Relaxed structures from a DFT study of an O vacancy near the interface of amorphous SiO2 on monolayer MoS2

They can include metastable forms and reference structures, such as a clean host or a free molecule. Learned potentials proposed many of the starting structures, and made any amorphous part.

A periodic cell (H8Mo16O85S32Si41, charge +1, net moment 1 μB), relaxed in r2SCAN+rVV10:
182
Lattice="12.6898 0 0 0 10.9897 0 0 0 22.2049" pbc="T T T"
S 0.989 0.081 1.51
S 4.152 0.085 1.515
S 7.316 0.083 1.508
S 10.499 0.073 1.494
S 2.572 2.836 1.509
S 5.74 2.832 1.515
S 8.911 2.824 1.504
S 12.09 2.828 1.496
S 0.991 5.582 1.505
S 4.157 5.579 1.521
S 7.316 5.564 1.522
S 10.498 5.573 1.501
S 2.584 8.324 1.541
S 5.737 8.326 1.513
S 8.911 8.327 1.503
S 12.085 8.317 1.507
Mo 10.502 1.907 3.05
Mo 12.087 4.664 3.048
Mo 0.984 1.916 3.057
Mo 4.154 1.918 3.064
Mo 7.328 1.913 3.063
Mo 2.568 4.663 3.068
Mo 5.736 4.657 3.075
Mo 8.917 4.653 3.059
Mo 0.978 7.407 3.065
Mo 4.163 7.406 3.079
Mo 7.331 7.408 3.055
Mo 10.494 7.404 3.052
Mo 2.57 10.165 3.077
Mo 5.737 10.159 3.07
Mo 8.907 10.151 3.05
Mo 12.087 10.151 3.052
S 0.973 0.088 4.618
S 4.155 0.096 4.621
S 7.33 0.081 4.616
S 10.491 0.068 4.583
S 2.565 2.83 4.619
S 5.743 2.824 4.624
S 8.924 2.822 4.612
S 12.086 2.838 4.585
S 0.975 5.575 4.616
S 4.154 5.572 4.631
S 7.335 5.575 4.616
S 10.501 5.574 4.605
S 2.566 8.326 4.625
S 5.756 8.324 4.618
S 8.911 8.32 4.603
S 12.078 8.322 4.612
O 11.149 1.47 7.019
H 4.353 8.564 7.213
O 4.397 9.514 7.347
H 10.657 0.737 7.403
O 10.94 4.056 7.66
H 10.085 8.247 7.714
O 9.497 9.022 7.657
O 0.608 2.814 7.902
H 11.984 6.991 7.92
O 7.012 9.737 7.912
Si 11.665 2.65 8.003
O 11.06 6.725 7.964
Si 5.5 10.035 8.424
O 5.19 0.611 8.656
Si 10.789 5.29 8.717
Si 8.253 9.025 8.691
O 3.05 2.13 8.856
Si 1.494 2.32 9.189
O 7.886 7.531 9.195
O 9.274 5.315 9.258
Si 4.492 1.771 9.53
O 11.314 2.242 9.544
O 5.484 3.035 9.511
O 0.829 0.883 9.645
O 6.583 5.318 9.584
O 11.932 5.07 9.829
O 5.405 9.252 9.824
Si 7.973 6.081 9.876
O 8.58 9.896 10.007
O 4.004 5.044 10.216
Si 12.046 1.026 10.343
Si 5.483 4.414 10.349
O 11.071 10.727 10.268
O 1.25 3.39 10.398
O 1.595 5.985 10.426
O 3.637 7.567 10.655
Si 0.537 4.803 10.754
Si 9.585 10.703 10.946
Si 3.096 6.108 11.008
Si 4.438 8.882 11.049
O 9.05 1.248 11.085
O 4.294 1.446 11.105
O 3.351 10.051 11.307
O 8.092 6.046 11.491
O 12.335 1.399 11.887
O 5.726 4.278 11.953
O 10.547 5.94 12.07
Si 3.624 0.418 12.157
O 9.114 3.638 12.22
O 0.169 4.929 12.338
O 5.399 8.697 12.344
O 6.946 2.11 12.439
Si 8.568 2.12 12.368
Si 9.129 5.255 12.442
O 9.634 10.045 12.431
O 0.649 10 12.487
O 3.115 5.86 12.612
O 2.24 1.059 12.696
Si 0.685 0.603 12.833
O 12.52 7.545 12.836
Si 11.881 6.071 12.976
Si 6.002 3.218 13.146
O 4.654 10.984 13.345
Si 0.728 8.718 13.472
Si 5.731 9.773 13.52
O 7.241 10.321 13.472
O 2.26 8.164 13.591
O 9.055 1.274 13.681
Si 8.811 10.648 13.709
O 4.668 2.598 13.843
O 8.869 5.548 14.001
Si 2.801 6.677 13.971
O 0.144 0.837 14.332
O 6.828 3.874 14.389
O 11.421 5.904 14.521
O 4.17 6.761 14.844
O 1.621 5.969 14.854
O 5.548 9.043 14.936
O 0.245 9.25 14.942
Si 9.922 5.976 15.149
O 9.355 10.004 15.071
O 2.905 3.823 15.234
Si 4.062 2.708 15.369
Si 0.474 10.761 15.509
O 9.389 7.419 15.635
Si 4.825 7.885 15.798
O 2.041 10.96 15.856
Si 6.798 3.588 15.988
Si 1.88 4.819 15.97
Si 9.256 8.903 16.244
O 7.704 2.28 16.36
O 5.246 3.275 16.356
O 9.939 4.935 16.381
O 0.606 3.954 16.514
Si 2.949 1.057 16.652
O 3.651 8.598 16.659
O 12.277 0.122 16.775
O 7.385 4.815 16.883
O 5.942 7.334 16.854
O 7.847 9.136 17.039
O 10.514 9.065 17.228
O 9.936 1.204 17.299
O 2.568 5.503 17.276
O 3.869 0.142 17.634
O 2.011 2.003 17.605
Si 8.869 4.812 17.587
Si 8.576 1.971 17.703
Si 11.391 0.86 17.897
Si 0.796 3.053 17.879
Si 6.671 8.377 17.885
Si 3.886 9.541 17.957
O 12.167 2.226 18.323
O 9.008 3.401 18.366
O 5.443 9.307 18.449
H 7.03 0.545 18.503
O 9.165 6.027 18.588
O 12.645 8.58 18.724
Si 11.128 9.16 18.716
O 7.712 1.154 18.799
Si 2.272 5.366 18.874
O 1.241 4.101 19.044
O 2.678 9.145 18.969
O 11.211 10.753 19.097
O 7.414 7.787 19.194
H 4.239 4.448 19.369
O 1.645 6.732 19.445
Si 1.362 8.323 19.498
Si 8.881 7.226 19.632
O 3.648 5.13 19.698
O 10.091 8.314 19.653
O 1.085 8.822 21.018
O 8.803 6.669 21.152
H 8.096 6.047 21.34
H 1.867 8.966 21.558

A periodic cell (H8Mo16O85S32Si41), relaxed in r2SCAN+rVV10:
182
Lattice="12.6898 0 0 0 10.9897 0 0 0 22.2049" pbc="T T T"
S 0.864 0.081 1.512
S 4.032 0.084 1.511
S 7.203 0.083 1.507
S 10.382 0.076 1.503
S 2.45 2.836 1.508
S 5.624 2.831 1.51
S 8.797 2.826 1.507
S 11.97 2.83 1.502
S 0.869 5.583 1.511
S 4.036 5.575 1.518
S 7.205 5.567 1.519
S 10.386 5.575 1.51
S 2.461 8.323 1.546
S 5.622 8.324 1.514
S 8.797 8.332 1.51
S 11.963 8.319 1.516
Mo 0.866 1.915 3.063
Mo 4.037 1.918 3.063
Mo 7.211 1.913 3.066
Mo 10.384 1.91 3.06
Mo 2.451 4.663 3.073
Mo 5.62 4.657 3.073
Mo 8.802 4.655 3.066
Mo 11.97 4.665 3.06
Mo 0.859 7.407 3.076
Mo 4.044 7.401 3.078
Mo 7.217 7.407 3.062
Mo 10.377 7.407 3.067
Mo 2.45 10.167 3.078
Mo 5.62 10.161 3.069
Mo 8.789 10.152 3.061
Mo 11.967 10.153 3.067
S 0.858 0.089 4.63
S 4.036 0.099 4.623
S 7.208 0.084 4.625
S 10.368 0.071 4.603
S 2.45 2.828 4.625
S 5.624 2.825 4.626
S 8.802 2.823 4.624
S 11.971 2.84 4.601
S 0.858 5.575 4.631
S 4.038 5.571 4.634
S 7.216 5.574 4.622
S 10.382 5.574 4.62
S 2.451 8.327 4.632
S 5.636 8.321 4.617
S 8.791 8.322 4.621
S 11.96 8.323 4.631
H 4.678 8.784 6.826
O 11.235 1.374 7.069
H 10.638 0.69 7.388
H 11.823 6.733 7.39
O 4.456 9.549 7.367
O 10.943 3.984 7.69
H 10.133 8.267 7.746
O 9.566 9.057 7.742
O 0.63 2.781 7.942
O 11.012 6.651 7.903
Si 11.69 2.588 8.027
O 7.06 9.743 7.972
Si 5.54 10.03 8.462
Si 10.794 5.244 8.709
Si 8.299 9.022 8.74
O 5.227 0.594 8.769
O 3.074 2.112 8.919
Si 1.513 2.3 9.23
O 7.933 7.517 9.212
O 9.298 5.285 9.309
Si 4.514 1.768 9.598
O 11.334 2.21 9.581
O 5.499 3.038 9.562
O 6.599 5.32 9.613
O 0.858 0.864 9.705
O 11.94 5.059 9.833
O 5.421 9.217 9.85
Si 7.998 6.07 9.895
O 8.598 9.865 10.086
O 4.022 5.058 10.258
O 11.097 10.701 10.335
Si 12.068 1.005 10.385
O 1.261 3.383 10.43
Si 5.498 4.425 10.383
O 1.602 5.977 10.46
O 3.622 7.577 10.732
Si 0.538 4.796 10.762
Si 3.097 6.107 11.049
Si 9.609 10.686 11.002
O 9.074 1.234 11.129
Si 4.455 8.884 11.079
O 4.313 1.477 11.182
O 3.386 10.072 11.338
O 8.1 6.045 11.514
O 12.352 1.39 11.931
O 5.744 4.287 11.991
O 10.554 5.949 12.09
Si 3.644 0.426 12.209
O 9.132 3.637 12.248
Si 8.584 2.119 12.399
O 0.166 4.919 12.351
O 5.417 8.704 12.377
O 6.962 2.111 12.46
Si 9.139 5.256 12.46
O 0.675 9.992 12.528
O 9.655 10.046 12.497
O 3.111 5.841 12.654
O 2.256 1.054 12.754
Si 0.701 0.596 12.875
O 12.54 7.538 12.864
Si 11.891 6.066 12.992
Si 6.016 3.216 13.171
O 4.661 10.976 13.406
Si 0.746 8.708 13.508
O 7.25 10.33 13.514
O 2.275 8.152 13.639
Si 5.745 9.767 13.56
O 9.06 1.285 13.723
Si 8.819 10.657 13.759
O 4.684 2.593 13.871
O 8.876 5.549 14.019
Si 2.813 6.662 14.011
O 0.151 0.823 14.372
O 6.846 3.859 14.42
O 11.429 5.902 14.539
O 1.639 5.958 14.906
O 4.19 6.745 14.876
O 5.575 9.021 14.97
O 0.253 9.236 14.976
O 9.35 10.019 15.127
Si 9.93 5.977 15.166
O 2.918 3.805 15.264
Si 4.077 2.692 15.396
Si 0.484 10.745 15.546
O 9.399 7.424 15.646
Si 4.843 7.868 15.832
O 2.052 10.943 15.887
Si 6.814 3.572 16.018
Si 1.902 4.801 16.015
Si 9.259 8.898 16.282
O 7.723 2.268 16.393
O 5.263 3.254 16.383
O 9.946 4.932 16.393
O 0.624 3.94 16.556
Si 2.965 1.039 16.68
O 3.667 8.585 16.685
O 12.29 0.109 16.812
O 7.396 4.804 16.906
O 5.954 7.315 16.893
O 7.851 9.117 17.08
O 9.954 1.198 17.338
O 2.602 5.468 17.321
O 10.52 9.057 17.258
O 2.03 1.984 17.634
Si 8.881 4.812 17.607
O 3.889 0.125 17.657
Si 8.596 1.969 17.74
Si 11.407 0.843 17.939
Si 0.816 3.034 17.919
Si 6.678 8.357 17.93
Si 3.893 9.524 17.99
O 12.187 2.208 18.361
O 9.031 3.404 18.386
O 5.448 9.287 18.485
H 7.061 0.538 18.559
O 9.177 6.04 18.586
O 12.66 8.569 18.712
Si 11.142 9.14 18.746
O 7.732 1.164 18.841
Si 2.293 5.346 18.921
O 2.677 9.135 18.987
O 1.266 4.077 19.084
O 11.224 10.733 19.131
O 7.421 7.773 19.239
O 1.663 6.722 19.454
Si 1.361 8.31 19.52
H 4.169 4.332 19.594
Si 8.891 7.207 19.67
O 10.106 8.292 19.676
O 3.654 5.123 19.767
O 1.031 8.805 21.018
O 8.832 6.628 21.169
H 8.058 6.131 21.452
H 1.718 8.729 21.693

A periodic cell (H8Mo16O85S32Si41, charge +1, net moment 1 μB), relaxed in r2SCAN+rVV10:
182
Lattice="12.6898 0 0 0 10.9897 0 0 0 22.2049" pbc="T T T"
S 0.942 0.035 1.502
S 4.108 0.039 1.506
S 7.273 0.041 1.506
S 10.449 0.033 1.492
S 2.526 2.793 1.499
S 5.695 2.789 1.51
S 8.865 2.783 1.502
S 12.041 2.787 1.49
S 0.944 5.54 1.497
S 4.111 5.537 1.515
S 7.27 5.525 1.521
S 10.45 5.533 1.498
S 2.538 8.276 1.522
S 5.691 8.282 1.511
S 8.863 8.289 1.507
S 12.036 8.273 1.503
Mo 0.937 1.874 3.047
Mo 10.455 1.866 3.047
Mo 12.04 4.623 3.042
Mo 12.037 10.108 3.047
Mo 4.106 1.874 3.056
Mo 7.282 1.871 3.061
Mo 2.521 4.62 3.059
Mo 5.689 4.614 3.071
Mo 8.87 4.612 3.058
Mo 0.937 7.367 3.056
Mo 4.112 7.365 3.074
Mo 7.284 7.367 3.056
Mo 10.447 7.363 3.052
Mo 2.526 10.113 3.063
Mo 5.691 10.117 3.064
Mo 8.861 10.111 3.053
S 0.93 0.044 4.604
S 7.281 0.04 4.615
S 10.448 0.029 4.585
S 4.106 0.051 4.61
S 2.518 2.786 4.609
S 5.693 2.78 4.618
S 8.877 2.78 4.61
S 12.043 2.797 4.58
S 0.93 5.534 4.607
S 4.104 5.529 4.624
S 7.286 5.532 4.614
S 10.456 5.532 4.603
S 2.519 8.284 4.62
S 5.705 8.283 4.615
S 8.865 8.279 4.605
S 12.034 8.281 4.607
O 11.088 1.482 7.036
H 4.329 8.576 7.209
H 10.598 0.746 7.415
O 4.349 9.523 7.37
O 10.887 4.065 7.684
H 10.028 8.258 7.731
O 9.442 9.034 7.678
O 0.552 2.82 7.922
H 11.923 6.991 7.897
O 6.959 9.752 7.939
Si 11.609 2.657 8.023
O 10.999 6.734 7.973
Si 5.446 10.049 8.448
O 5.13 0.624 8.677
Si 10.736 5.303 8.735
Si 8.2 9.038 8.714
O 2.997 2.148 8.882
Si 1.44 2.333 9.211
O 7.83 7.544 9.217
O 9.223 5.33 9.284
O 5.435 3.044 9.545
Si 4.438 1.783 9.556
O 11.261 2.251 9.566
O 6.531 5.328 9.614
O 0.778 0.897 9.672
O 11.883 5.092 9.847
Si 7.921 6.094 9.9
O 5.352 9.272 9.852
O 8.531 9.905 10.032
O 3.953 5.048 10.255
O 11.019 10.74 10.296
Si 11.994 1.039 10.368
O 1.193 3.406 10.417
Si 5.434 4.423 10.382
O 1.549 6 10.456
O 3.599 7.572 10.69
Si 0.485 4.821 10.774
Si 3.048 6.117 11.043
Si 9.532 10.716 10.972
O 8.993 1.26 11.112
O 4.239 1.453 11.129
Si 4.391 8.894 11.079
O 3.298 10.057 11.343
O 8.04 6.064 11.515
O 12.284 1.413 11.913
O 5.682 4.29 11.987
O 10.495 5.952 12.093
Si 3.571 0.428 12.184
O 9.055 3.653 12.247
Si 8.513 2.132 12.396
O 0.116 4.944 12.358
O 5.355 8.716 12.373
O 6.89 2.117 12.475
Si 9.074 5.27 12.466
O 0.597 10.013 12.515
O 9.58 10.058 12.457
O 3.061 5.87 12.648
O 2.188 1.072 12.723
Si 0.633 0.617 12.858
O 12.467 7.56 12.864
Si 11.829 6.084 12.998
Si 5.951 3.23 13.181
O 4.606 0.013 13.373
Si 0.677 8.732 13.5
O 7.192 10.337 13.509
O 2.208 8.176 13.621
Si 5.682 9.791 13.55
O 9.007 1.289 13.707
Si 8.763 10.663 13.737
O 4.612 2.624 13.883
O 8.816 5.567 14.025
Si 2.749 6.69 14.005
O 0.096 0.852 14.358
O 6.784 3.879 14.425
O 11.37 5.916 14.544
O 1.569 5.986 14.893
O 4.119 6.776 14.877
O 5.493 9.061 14.966
O 0.198 9.267 14.97
O 9.314 10.018 15.096
Si 9.872 5.989 15.172
O 2.875 3.862 15.308
Si 4.016 2.728 15.413
Si 0.427 10.777 15.535
O 9.343 7.432 15.666
Si 4.777 7.901 15.829
O 1.993 10.98 15.888
Si 6.761 3.591 16.023
Si 1.828 4.85 16.023
Si 9.211 8.919 16.27
O 7.672 2.288 16.396
O 5.212 3.272 16.399
O 9.891 4.941 16.399
O 0.561 3.968 16.558
Si 2.901 1.074 16.688
O 3.604 8.61 16.694
O 12.23 0.142 16.801
O 7.342 4.822 16.916
O 5.899 7.351 16.881
O 7.802 9.155 17.063
O 2.483 5.558 17.335
O 10.471 9.083 17.252
O 9.889 1.199 17.359
O 1.965 2.014 17.65
Si 8.829 4.822 17.611
O 3.822 0.156 17.668
Si 8.533 1.984 17.747
Si 11.353 0.865 17.936
Si 0.75 3.066 17.922
Si 6.628 8.395 17.912
Si 3.839 9.555 17.99
O 12.124 2.233 18.367
O 8.975 3.416 18.397
O 5.397 9.32 18.48
H 6.977 0.572 18.555
O 9.129 6.043 18.602
O 12.623 8.582 18.721
Si 11.102 9.157 18.733
O 7.658 1.184 18.847
Si 2.212 5.386 18.934
O 2.62 9.167 18.995
O 1.188 4.113 19.091
O 11.201 10.747 19.134
O 7.381 7.807 19.217
H 4.192 4.468 19.381
O 1.59 6.739 19.548
Si 1.322 8.33 19.541
O 3.6 5.137 19.733
Si 8.846 7.236 19.652
O 10.068 8.314 19.675
O 1.086 8.785 21.087
O 8.767 6.672 21.168
H 1.149 9.727 21.268
H 8.047 6.065 21.361

A periodic cell (H8Mo16O85S32Si41, charge +1, net moment 1 μB), relaxed in r2SCAN+rVV10:
182
Lattice="12.6898 0 0 0 10.9897 0 0 0 22.2049" pbc="T T T"
S 0.952 0.027 1.501
S 4.12 0.032 1.503
S 7.285 0.032 1.505
S 10.461 0.023 1.492
S 2.536 2.784 1.497
S 5.707 2.78 1.507
S 8.876 2.774 1.501
S 12.051 2.778 1.49
S 0.953 5.532 1.496
S 4.122 5.529 1.512
S 7.283 5.515 1.52
S 10.461 5.523 1.498
S 2.548 8.269 1.519
S 5.703 8.275 1.509
S 8.875 8.279 1.507
S 12.047 8.264 1.503
Mo 0.948 1.866 3.046
Mo 10.467 1.856 3.047
Mo 12.051 4.613 3.042
Mo 12.049 10.099 3.047
Mo 4.118 1.866 3.053
Mo 7.293 1.861 3.059
Mo 2.53 4.61 3.057
Mo 5.702 4.604 3.068
Mo 8.882 4.603 3.057
Mo 0.948 7.359 3.055
Mo 4.123 7.359 3.071
Mo 7.295 7.357 3.055
Mo 10.458 7.353 3.052
Mo 2.537 10.106 3.061
Mo 5.702 10.109 3.062
Mo 8.872 10.101 3.053
S 0.942 0.035 4.604
S 4.117 0.043 4.608
S 7.292 0.031 4.614
S 10.46 0.019 4.585
S 2.529 2.777 4.608
S 5.704 2.772 4.616
S 8.888 2.771 4.61
S 12.054 2.787 4.581
S 0.942 5.525 4.606
S 4.115 5.521 4.619
S 7.297 5.522 4.613
S 10.467 5.522 4.604
S 2.531 8.276 4.617
S 5.715 8.275 4.613
S 8.876 8.269 4.605
S 12.046 8.271 4.606
O 11.069 1.479 7.039
H 4.271 8.59 7.22
H 10.58 0.742 7.419
O 4.327 9.539 7.357
O 10.868 4.058 7.697
H 10.005 8.248 7.746
O 9.415 9.02 7.684
O 0.534 2.808 7.935
O 6.933 9.738 7.947
Si 11.591 2.648 8.035
O 10.987 6.724 8.004
H 11.911 6.994 7.973
Si 5.42 10.037 8.455
O 5.119 0.611 8.709
Si 8.175 9.027 8.725
Si 10.714 5.289 8.756
O 2.976 2.127 8.896
Si 1.419 2.315 9.225
O 7.814 7.534 9.235
O 9.199 5.315 9.296
Si 4.418 1.777 9.575
O 11.24 2.235 9.574
O 5.405 3.044 9.55
O 6.509 5.324 9.629
O 0.755 0.878 9.679
O 5.306 9.228 9.838
O 11.856 5.066 9.869
Si 7.901 6.084 9.918
O 8.503 9.903 10.037
O 3.931 5.053 10.269
O 10.995 10.724 10.302
Si 11.972 1.021 10.377
O 1.171 3.385 10.434
Si 5.408 4.421 10.394
O 1.519 5.979 10.472
O 3.544 7.571 10.727
Si 0.46 4.797 10.794
Si 9.508 10.708 10.98
O 8.976 1.254 11.119
Si 3.014 6.107 11.068
Si 4.359 8.887 11.086
O 4.221 1.461 11.152
O 3.282 10.066 11.341
O 8.024 6.053 11.532
O 12.26 1.391 11.923
O 5.656 4.282 11.997
O 10.479 5.946 12.111
Si 3.551 0.428 12.199
O 9.041 3.644 12.257
Si 8.493 2.125 12.404
O 0.095 4.921 12.379
O 5.336 8.716 12.37
O 6.871 2.111 12.476
Si 9.06 5.26 12.483
O 0.583 9.997 12.533
O 9.556 10.049 12.464
O 2.164 1.065 12.734
O 3.025 5.849 12.671
Si 0.611 0.602 12.873
O 12.46 7.542 12.886
Si 11.814 6.069 13.017
Si 5.929 3.22 13.188
O 4.58 0.002 13.388
Si 0.666 8.718 13.522
O 7.168 10.335 13.51
O 2.197 8.164 13.643
Si 5.661 9.783 13.556
O 8.986 1.281 13.715
Si 8.74 10.655 13.744
O 4.59 2.614 13.889
O 8.805 5.551 14.044
Si 2.734 6.677 14.03
O 0.072 0.838 14.372
O 6.768 3.869 14.426
O 11.359 5.897 14.562
O 1.564 5.987 14.942
O 4.115 6.76 14.884
O 5.482 9.044 14.967
O 0.186 9.256 14.991
O 9.288 10.008 15.102
Si 9.862 5.975 15.191
O 2.862 3.856 15.323
Si 4.002 2.72 15.425
Si 0.414 10.769 15.552
O 9.341 7.423 15.676
Si 4.767 7.888 15.837
O 1.98 10.976 15.896
Si 6.744 3.587 16.025
Si 1.831 4.843 16.062
Si 9.188 8.909 16.278
O 7.651 2.282 16.404
O 5.202 3.256 16.4
O 9.882 4.932 16.421
O 0.559 3.969 16.596
Si 2.887 1.068 16.702
O 3.587 8.603 16.689
O 12.227 0.136 16.824
O 7.33 4.822 16.906
O 5.881 7.343 16.896
O 7.779 9.131 17.066
O 10.445 9.089 17.261
O 9.892 1.211 17.368
O 2.502 5.529 17.379
Si 8.805 4.812 17.621
O 3.81 0.144 17.677
O 1.949 1.999 17.669
Si 8.52 1.965 17.745
Si 6.607 8.391 17.928
Si 11.347 0.864 17.956
Si 0.746 3.057 17.954
Si 3.817 9.541 17.991
O 12.119 2.226 18.399
O 8.936 3.404 18.407
O 5.363 9.294 18.501
H 6.759 0.888 18.636
O 9.1 6.031 18.617
O 12.591 8.575 18.728
Si 11.072 9.157 18.742
O 7.691 1.055 18.794
Si 2.203 5.372 18.971
O 2.59 9.153 18.988
O 1.178 4.103 19.128
O 7.358 7.804 19.236
O 11.181 10.744 19.152
Si 1.291 8.325 19.541
O 1.557 6.734 19.564
O 3.601 5.072 19.731
Si 8.823 7.23 19.661
O 10.041 8.311 19.685
H 3.721 5.443 20.608
O 1.069 8.789 21.089
O 8.754 6.659 21.177
H 8.098 5.974 21.335
H 1.106 9.735 21.255

A periodic cell (H8Mo16O85S32Si41, charge +2), relaxed in r2SCAN+rVV10:
182
Lattice="12.6898 0 0 0 10.9897 0 0 0 22.2049" pbc="T T T"
S 0.663 0.368 1.397
S 3.836 0.374 1.38
S 7.018 0.372 1.387
S 10.191 0.366 1.401
S 2.246 3.123 1.392
S 5.434 3.118 1.387
S 8.61 3.116 1.398
S 11.773 3.12 1.4
S 7.014 5.85 1.41
S 0.667 5.868 1.406
S 3.837 5.854 1.395
S 10.204 5.859 1.416
S 2.264 8.609 1.437
S 5.432 8.609 1.387
S 8.614 8.62 1.398
S 11.773 8.609 1.407
Mo 3.843 2.207 2.935
Mo 7.017 2.201 2.948
Mo 7.026 7.695 2.941
Mo 5.425 10.45 2.937
Mo 0.669 2.199 2.953
Mo 10.19 2.2 2.957
Mo 2.254 4.947 2.96
Mo 5.426 4.941 2.953
Mo 8.61 4.943 2.96
Mo 11.777 4.948 2.966
Mo 0.666 7.694 2.968
Mo 3.852 7.686 2.952
Mo 10.188 7.695 2.963
Mo 8.596 10.441 2.951
Mo 11.777 10.441 2.963
Mo 2.257 10.457 2.953
S 0.674 0.372 4.517
S 3.842 0.392 4.487
S 7.005 0.369 4.505
S 10.175 0.361 4.503
S 2.261 3.111 4.507
S 5.427 3.111 4.505
S 8.601 3.111 4.514
S 11.778 3.117 4.509
S 0.671 5.863 4.527
S 3.846 5.859 4.512
S 7.017 5.863 4.506
S 10.187 5.862 4.524
S 2.266 8.618 4.513
S 5.441 8.608 4.482
S 8.593 8.611 4.506
S 11.771 8.611 4.526
H 4.538 9.339 6.435
H 10.53 1.131 7.009
O 4.454 10.021 7.112
O 11.439 1.392 7.175
H 12.047 6.712 7.366
O 9.426 8.781 7.599
H 10.111 8.099 7.698
O 11.068 3.981 7.879
O 0.775 2.796 8.044
O 11.285 6.662 7.952
O 6.963 9.57 7.973
Si 11.84 2.592 8.163
Si 5.444 9.948 8.368
Si 8.255 8.902 8.687
Si 11.043 5.304 8.816
O 3.216 2.027 8.962
O 5.348 0.394 9.122
Si 1.661 2.238 9.286
O 7.873 7.484 9.37
O 4.934 8.805 9.417
O 9.586 5.462 9.473
O 5.59 2.958 9.566
O 6.949 5.085 9.589
O 1.034 0.767 9.68
Si 4.615 1.69 9.703
O 11.569 2.163 9.74
O 12.215 5.101 9.922
O 8.649 9.855 9.93
Si 8.175 6.05 9.988
O 11.16 10.616 10.176
Si 5.732 4.36 10.323
O 4.365 5.222 10.255
Si 12.243 0.813 10.36
O 1.458 3.304 10.536
O 1.894 5.908 10.624
Si 0.781 4.747 10.851
Si 9.68 10.62 10.856
Si 4.562 8.881 10.962
O 9.115 1.154 11.058
Si 3.376 6.028 11.217
O 4.36 1.56 11.318
O 3.541 10.096 11.298
O 3.805 7.547 11.432
O 8.189 6.012 11.623
O 12.578 0.83 11.946
O 5.939 4.196 11.942
O 5.902 9.093 11.864
O 9.065 3.524 12.209
O 10.649 5.683 12.151
Si 3.798 0.376 12.262
Si 8.638 1.979 12.358
O 9.753 9.958 12.35
O 6.998 1.903 12.522
O 0.382 4.896 12.45
Si 9.184 5.112 12.515
O 3.363 5.455 12.781
O 2.406 0.87 12.933
Si 0.927 0.202 12.99
O 12.397 7.47 13.017
O 1.204 9.569 12.955
Si 6.115 3.114 13.096
Si 11.949 5.909 13.052
Si 6.005 9.739 13.345
O 4.872 10.925 13.419
O 9.244 1.195 13.66
O 7.473 10.263 13.673
Si 9.062 10.558 13.692
O 4.597 2.759 13.777
Si 0.745 8.331 13.89
O 8.999 5.313 14.104
Si 3.052 6.093 14.201
O 1.898 7.192 14.31
O 0.203 0.545 14.393
O 6.892 3.723 14.385
O 5.678 8.587 14.426
O 11.562 5.662 14.62
O 9.724 9.886 14.995
O 2.759 4.475 15.058
O 4.303 6.499 15.099
Si 4.058 3.244 15.176
Si 10.048 5.816 15.225
O 0.211 9.033 15.275
O 9.53 7.307 15.571
Si 5.019 7.851 15.675
Si 0.248 10.613 15.704
Si 6.796 3.636 15.994
O 2.918 2.425 16.161
O 5.152 3.679 16.232
Si 9.404 8.807 16.158
O 3.926 8.852 16.349
O 1.714 10.933 16.356
Si 2.021 3.931 16.485
O 10.048 4.86 16.528
O 7.386 2.239 16.555
O 11.867 0.199 16.729
O 0.523 3.468 16.719
O 7.469 4.851 16.799
O 6.078 7.405 16.814
O 7.945 9.169 16.795
Si 2.522 1.001 17.21
O 10.546 8.888 17.272
O 9.514 0.974 17.574
Si 8.878 4.77 17.647
O 3.836 0.248 17.689
O 2.614 4.81 17.655
Si 6.824 8.507 17.779
Si 4.024 9.589 17.803
Si 8.254 1.933 17.911
Si 11.034 0.706 18.014
O 1.674 1.815 18.306
Si 0.391 2.864 18.3
O 5.565 9.424 18.3
O 8.877 3.352 18.416
O 11.713 2.104 18.538
O 0.079 8.577 18.566
O 9.097 5.969 18.658
O 2.805 8.99 18.687
Si 11.204 8.984 18.74
O 7.229 1.265 18.951
O 7.598 7.996 19.088
Si 2.027 5.106 19.202
O 11.13 10.563 19.162
O 0.708 4.115 19.264
O 1.678 6.657 19.276
Si 1.477 8.274 19.345
Si 8.906 7.211 19.672
O 10.285 8.077 19.709
H 7.48 1.06 19.854
O 3.192 4.628 20.182
O 1.215 8.834 20.814
H 3.225 4.856 21.118
O 8.659 6.733 21.173
H 7.82 6.361 21.467
H 1.823 8.745 21.565
